Simulation summary

Crystal	Case	Functional	Remark	Core-level Sr 3d5/2 binding energy (from the vacuum level of the adsorbate-free surface, calibrated to one measured line) [eV]
OH-terminated α-cristobalite SiO2(101) bearing 4.9 single Si–OH groups per square nanometer	Sr atom (in C10H15Sr; bonded to 5 C, and to 4 O of the surface) of reacted Sr(C5Me5)2 (split into C10H15Sr (on O) and C10H16 (with H from the slab, with no bond to the surface)), coverage 0.61 per nm²	PBEsol ΔSCF on r2SCAN+rVV10 geometries	its lab check passed, but had no case like this; its calibration, in a metal, may not carry over; other products may be lower	138.48